First-principles data

Within r2SCAN+rVV10, CsLaTe2 (P63/mmc) is found to have an effective mass of conduction electrons within the a–b plane of 0.58 m₀ and a me*[001] of 0.61 m₀.

Ca6MgIn5 (Cmmm, No. 65) was studied in r2SCAN, where its ε2 at 0.5 eV excluding the intraband (Drude) term equals 39, its ε2 at 0.75 eV excluding the intraband (Drude) term equals 15, its ε2 at 1 eV excluding the intraband (Drude) term equals 11, its ε2 at 1.25 eV excluding the intraband (Drude) term equals 13, its ε2 at 1.5 eV excluding the intraband (Drude) term equals 15 and its ε2 at 2 eV excluding the intraband (Drude) term equals 13.

Y2CoPt3Ga4 (P-4m2) was studied in r2SCAN, where its normalized volume derivative of the magnetic moment, (V/M)(dM/dV) equals 3.67 and its bulk modulus of elasticity equals 125 GPa.

Within GW (G0W0 from r2SCAN), SrMgF4 (Cmc2_1, No. 36) is found to have a computed lowest direct bandgap of 11.68 eV, a quasiparticle residue at the top of the valence band of 0.82, a Z(CBM) of 0.90, a computed band gap including spin-orbit coupling of 11.68 eV and a computed minimum direct band gap with spin-orbit coupling of 11.68 eV.